According to r2SCAN, an O atom (bonded to 1 In and 2 Ga; 3.64 Å from the defect) at an O vacancy (charge +2; the missing O was bonded to 1 In, 2 Ga and 1 Zn; nearest metals Ga at 2.3 Å, In at 2.4 Å, Ga at 2.5 Å, Ga at 2.8 Å and Zn at 2.9 Å) in non-crystalline InGaZnO<sub>4</sub> (remark: such values missed their lab check; a learned potential made the glass) has a quadrupole coupling C_Q of ¹⁷O of 5.08 MHz and a field-gradient asymmetry η of 0.50.